First-principles data

| crystal | system | functional | remark | result |
|---|---|---|---|---|
| amorphous SiO2 surface with an OH density of 4.1 nm⁻² | etch step (*O)SiF3 + HF(g) + HF(g) → *OH + HF(g) + SiF4(g) (HF breaking the last Si-O back bond, with a second HF as the proton's relay; once the site has reacted with 2 HF), four-coordinate silicon site, initial bond distances 1.56, 1.57 and 1.57 Å to fluorine and 1.60 Å to oxygen, 1.45 nm² cell | RPBE//r2SCAN+rVV10 | r2SCAN+rVV10 missed its lab check on barriers; a higher saddle may lie on the way; one patch of a glass that a learned potential made; one site of one small amorphous model; the surface is metastable, as it has a lower form | forward activation barrier starting from the adsorbed reactant 1.06 eV; ETS − E_separated reactants 0.72 eV; backward barrier from the adsorbed product state 1.18 eV |
| dimerized Si(100)-(2×1) surface saturated with one H atom per dimer atom | reaction Si-H* + AsH3 → Si-AsH2* + H2, 1.18 nm² supercell | rev-vdW-DF2//r2SCAN+rVV10 | r2SCAN+rVV10 missed its lab check on barriers | ETS − EIS, with the adsorbed state as initial state (IS) 1.90 eV; energy of the transition state with respect to the separated reactants 1.70 eV |